compound, space group, case, method, remark, γ_surf [J m-2]
tetragonal MgO4S(1 1 0) surface, I4_1/amd, 11.6 Å film, DFT (LDA), doubtful: it includes the strain energy of another functional's geometry, 0.63
tetragonal GeInMg2Sr(1 0 0) surface, I4mm, 6.8 Å film, r²SCAN+SOC, -, 0.91